DFT results

| compound | system | functional | remark | 298 K activation enthalpy for the doublet channel measured from the separated-reactant asymptote [kJ/mol] |
|---|---|---|---|---|
| gas-phase protolysis Cu(acac)2 + HCOOH → Cu(HCOO)(acac) + Hacac | Hacac: acetylacetone (enol), acac: acetylacetonate | PBE0-D3(BJ)//ωB97X-D3(BJ) | the same calculation in ωB97M-V missed its lab check on activation energies; the saddle lies below the separated products | -2.7 |